{"formula": "Zn4VTi3", "sg": "#47", "xc": "r2SCAN", "energy of formation [eV/atom]": -0.2}
{"formula": "Mg6CrO8", "sg": "Fm-3m", "xc": "r2SCAN+U", "energy of formation [eV/atom]": -2.8}
{"formula": "aluminum arsenate", "sg": "#65", "xc": "r2SCAN", "energy of formation [eV/atom]": -2.2, "experiment": "AlAsO4 (P3121): formation enthalpy -1431.1 kJ/mol (298.15 K)"}
{"formula": "spinel MnYb2S4", "xc": "r2SCAN", "energy of formation [eV/atom]": -1.8}